Calculated properties

Within r²SCAN+rVV10 with HSE06 band edges, Fm-3m ThN(100) on I4/mmm Ca4Bi2O(001) (remark: this method failed a lab check: a barrier's change between two metals on one substrate) is found to have an electron barrier of 0.0239 eV and a hole barrier of 0.899 eV. P63/mmc Tl(10-11) on P63/m Si3N4(10-10) was studied in r²SCAN+rVV10 with HSE06 band edges (remark: this method failed a lab check: a barrier's change between two metals on one substrate), where its electron barrier equals 4.21 eV and its hole barrier equals 1.58 eV. P63/mmc Tb(0001) on R3m InSe(0001) was studied in r²SCAN+rVV10 with HSE06 band edges (remark: this method failed a lab check: a barrier's change between two metals on one substrate; 4f levels left out), where its electron barrier equals 0.658 eV and its hole barrier equals 0.466 eV. tetragonal AlInP2(100) [zincblende (110)] covered by bct In(101) was studied in r²SCAN+rVV10 with HSE06 band edges (remark: this method failed a lab check: a barrier's change between two metals on one substrate), where its electron barrier equals 1.27 eV and its hole barrier equals 0.914 eV. Within r²SCAN+rVV10 with HSE06 band edges, single-layer SnO on a ZrSiSe electrode (remark: this method failed a lab check: a barrier's change between two contacts, against spectra) is found to have an electron barrier of 2.26 eV and a hole barrier of 1.73 eV. Pnma NiSi(001) on R-3c Ga2O3(01-12) was studied in r²SCAN+rVV10 with HSE06 band edges (remark: this method failed a lab check: a barrier's change between two metals on one substrate), where its electron barrier equals 0.896 eV and its hole barrier equals 3.74 eV. Within r²SCAN+rVV10 with HSE06 band edges, K(110) on ZrO2(111) (baddeleyite structure) is found to have an electron barrier of 0.299 eV. Within r²SCAN+rVV10 with HSE06 band edges, single-layer SnS on a Bi(01-12) electrode (remark: this method failed a lab check: a barrier's change between two contacts, against spectra) is found to have an electron barrier of 0.986 eV and a hole barrier of 1.15 eV.